Compound; Space group; Case; Method; Remark; Result
TiPdZn6; C2/m; -; PET-OMAD-S (machine-learned potential); -; K0 115 GPa
Fe3Pd3Mn2; Pmmm; +1.6% biaxial strain in the (001) plane; r2SCAN; not the ground state; "longest Fe bond length in the first coordination shell 2.849 Å; strain component in the direction normal to (001) -1.731 %"
Ge2N2O; Cmc21; shear strain of +3.38% between the [100] and [010] directions; rMGGAC; -; calculated Eg 3.97 eV
ErAlB2O6; R-3; -; PBEsol; -; K0 176 GPa
HfSiC2; R3m; -; r2SCAN; -; median of the optical transition energies 4.922 eV
MgGaSiN3; Cc; (001) in-plane biaxial strain of -1%; PBEsol; doubtful; harmonic mean of the directional hole effective masses 1.308 m_e
Ag4AlGa3Te8; C2; -; WC; doubtful: it includes the strain energy of another functional's geometry; enthalpy of formation -0.24 eV atom⁻¹
Ca3In3Sn2VO14; P321; -; PBEsol; doubtful: two programs disagree under PBEsol; median of the optical transition energies 5.896 eV